Computed values

HSE06@PBE predicts that GeSiO4 (P21212) (+2.4% biaxial strain in the (100) plane) has a computed lowest direct band-gap energy E_dir of 4.505 eV.

HSE03 gives InGaAlP3 (P3m1) a computed lowest direct band-gap energy E_dir of 1.822 eV.

HSE06@PBE gives tetragonal Cd₃F₂Br₄ (I4/mmm, no. 139) (at p = 3 GPa) a computed lowest direct band-gap energy E_dir of 3.110 eV.

HSE06@PBE predicts that monoclinic Ge₄SSe₃ (Pm, no. 6) (-1.6% biaxial strain parallel to (001)) has a computed lowest direct band-gap energy E_dir of 1.291 eV.

optB88-vdW gives trigonal Ga₃InSe₂S₂ (P3m1, no. 156) (-2.25% biaxial strain parallel to (0001)) a computed lowest direct band-gap energy E_dir of 1.133 eV.

PBE+D3(BJ) gives MgCdCl4 (P2/m) a computed lowest direct band-gap energy E_dir of 3.845 eV.

DFT (LDA) gives monoclinic GaIn₃N₄ (Pm, no. 6) (remark: doubtful: the gap is so narrow that the bands may be crossed or inverted) a computed lowest direct band-gap energy E_dir of 0.081 eV.

PBE0@PBE gives In2GaP3 (Imm2) (+4.5% shear strain between [010] and [001]) a computed lowest direct band-gap energy E_dir of 2.100 eV.